{"compound": "trigonal AsCd₂Cl", "space_group": "P3m1", "method": "PW91", "computed Eg [eV]": 0.00}
{"compound": "In4PAs2Sb", "space_group": "Cmmm", "method": "LDA", "remark": "doubtful: it includes the strain energy of another functional's geometry", "enthalpy of formation [eV per atom]": -0.03}
{"compound": "IrCoCdSi", "space_group": "P4mm", "system": "(110) surface, 8.0 Å film", "method": "PBEsol", "net magnetic moment μ [μ_B/atom]": 0.17}
{"compound": "rhombohedral Pb₂SSe", "space_group": "R-3m", "method": "PBEsol", "enthalpy of formation [eV per atom]": -0.55}
{"compound": "(100) orthorhombic CoMgO₂ surface", "space_group": "Pmn2₁", "system": "6.6 Å film", "method": "r2SCAN", "remark": "not the ground state", "E_vac − E_CBM [eV]": 3.22}
{"compound": "(0001) hexagonal Gd₂O₃ surface", "system": "6.0 Å film", "method": "WC", "largest on-site spin moment [Bohr magnetons]": 6.887}
{"compound": "(11-20) trigonal CoGe₆NiRu surface", "space_group": "P3m1", "system": "8.1 Å film", "method": "r2SCAN", "average DOS within approximately ±0.2 eV of the Fermi level [states/eV per atom]": 0.575}
{"compound": "Ge2SSe", "space_group": "Pmc21", "system": "sheet, 2 layers", "method": "r2SCAN", "remark": "doubtful: it includes the strain energy of another functional's geometry", "cleavage energy Ecl [J/m²]": 0.24}
{"compound": "CuPt-ordered Ga2PAs", "space_group": "R3m", "system": "Ge substituting for Ga (next to 3 As and 1 P), 1 in 14", "method": "PET-OMAD-S+D3(BJ) (machine-learned potential)", "substitution energy [eV]": 0.64}
{"compound": "BAs", "space_group": "P3m1", "method": "LDA", "remark": "doubtful", "reciprocal of the direction-averaged inverse hole effective mass [mₑ]": 0.282}
{"compound": "monoclinic HfS₅SeSn₂", "space_group": "Cm", "system": "two-dimensional crystal, 2 layers", "method": "rev-vdW-DF2", "remark": "doubtful", "valence band maximum below the vacuum level [eV]": 6.34}
{"compound": "trigonal Ga₄NP₃", "space_group": "P3m1", "method": "PBEsol", "remark": "doubtful: it includes the strain energy of another functional's geometry", "formation energy referenced to the P63mc phases of GaN and GaP [meV atom⁻¹]": 181.5}